With HSE06, we obtain for TlMoF6 in C2/m a sizes of the largest moments within atomic spheres (Mo) of 0.53 μB.
Calculations on manganese hafnium bromide (MnHfBr6) in #163 with HSE06 yield a sizes of the largest moments within atomic spheres (Mn) of 4.55 μB.
With HSE06, we obtain for Na2Co(SeO4)2 in #2 a sizes of the largest moments within atomic spheres (Co) of 2.61 μB.
Calculations on Sr2Ti2Sb2OF2 in #139 with HSE06 yield a sizes of the largest moments within atomic spheres (Ti) of 0.65 μB.